## Ba2AgSbO6 [I4/m], (100) surface, 5.6 Å film
DFT-HSE06 results
surface energy per unit area: 0.85 J m-2

## Zr2NbSi2 [P4/mbm]
SevenNet-l3i5 (machine-learned potential) results
bulk modulus B_0: 149 GPa